Simulation summary

Task: estimate the DFT-r2SCAN result for the (10-10) surface of Ca3AgGa3Sn2 (space group P-62m) (18.8 Å film) (remark: doubtful).
Answer: electronic density of states near the Fermi level (within about 0.2 eV) 0.368 states/eV per atom

Q: What does HISS give for the (112̄0) face of InTi₄GeC₂ (space group P6̄m2, No. 187) (6.2 Å thick film)?
A: The electronic density of states near the Fermi level (within about 0.2 eV) is 0.353 states/eV per atom.

Task: estimate the DFT-HSE06 result for AuPtCa₂ (space group P2₁/m, No. 11).
Answer: electronic density of states near the Fermi level (within about 0.2 eV) 0.276 states/eV per atom

Q: What does r2SCAN+SOC give for the (0 0 1) face of ordered Ta₀.₅Nb₀.₅C (space group I4₁/amd, No. 141) (11.1 Å thick film)?
A: The electronic density of states near the Fermi level (within about 0.2 eV) is 0.339 states/eV per atom.

Q: What does DFT (LDA) give for a 2D slab of VZr₃S₈ (space group R3̄m, No. 166) (1L nanosheet)?
A: The electronic density of states near the Fermi level (within about 0.2 eV) is 0.400 states/eV per atom, the electron spin polarization in an energy window around E_F is 98.93 % and the maximum local spin moment is 1.170 μB.

Task: estimate the DFT-r2SCAN result for the (0 1 0) face of GaPtSc (space group Pnma, No. 62) (8.7 Å thick film).
Answer: electronic density of states near the Fermi level (within about 0.2 eV) 0.491 states/eV per atom

Q: What does DFT-HSE06 give for a (110)-oriented film of In₃Zr₅ (approximately 8 Å in thickness, {101}-oriented with respect to the parent tetragonal axes)?
A: The electronic density of states near the Fermi level (within about 0.2 eV) is 0.858 states/eV per atom.

Q: What does DFT-PBEsol give for W₃Nb₄ (space group Cm, No. 8)?
A: The electronic density of states near the Fermi level (within about 0.2 eV) is 0.718 states/eV per atom, the Hill-averaged shear modulus G_H is 76.92 GPa, the Young's modulus E in the Hill approximation is 208.2 GPa, the isotropic Poisson ratio (VRH) is 0.353, the longitudinal sound speed in the polycrystalline material is 5.067 km s⁻¹ and the transverse wave speed c_T in a polycrystalline solid is 2.414 km s⁻¹.

Task: estimate the DFT-HSE06 result for HfLaGe₃ (space group P6₃/mmc, No. 194).
Answer: electronic density of states near the Fermi level (within about 0.2 eV) 0.191 states/eV per atom

Q: What does r2SCAN+SOC give for a 2D slab of Ti₂HfTe₆ (space group P3̄1m, No. 162) (4-layer-thick film)?
A: The electronic density of states near the Fermi level (within about 0.2 eV) is 0.411 states/eV per atom.

Q: What does DFT-HSE06 give for InAu₄Sc₂Mg (space group R3̄m, No. 166)?
A: The electronic density of states near the Fermi level (within about 0.2 eV) is 0.377 states/eV per atom.

Q: What does DFT-r2SCAN give for the (1 1 0) face of CoLaSrH₆ (space group F4̄3m, No. 216) (10.3 Å thick film)?
A: The electronic density of states near the Fermi level (within about 0.2 eV) is 0.187 states/eV per atom, the electron spin polarization in an energy window around E_F is 86.98 % and the maximum local spin moment is 1.353 μB.

Task: estimate the DFT-r2SCAN result for the (101) surface of Sr5AgZn4 (space group P4/mmm) (3.7 Å film).
Answer: electronic density of states near the Fermi level (within about 0.2 eV) 0.961 states/eV per atom

Task: estimate the DFT-r2SCAN result for the (112̄0) face of Sc₂AsS (space group R3̄m, No. 166) (9.3 Å thick film).
Answer: electronic density of states near the Fermi level (within about 0.2 eV) 0.479 states/eV per atom

Q: What does DFT-r2SCAN give for the (100) surface of CaAg2Ga (space group Pnma) (3.9 Å film) (remark: doubtful)?
A: The electronic density of states near the Fermi level (within about 0.2 eV) is 0.481 states/eV per atom.

Task: estimate the DFT-r2SCAN result for the (1 0 0) face of Ni₃Pt (space group I4/mmm, No. 139) (7.2 Å thick film).
Answer: electronic density of states near the Fermi level (within about 0.2 eV) 1.138 states/eV per atom, electron spin polarization in an energy window around E_F -73.98 % and maximum local spin moment 1.031 μB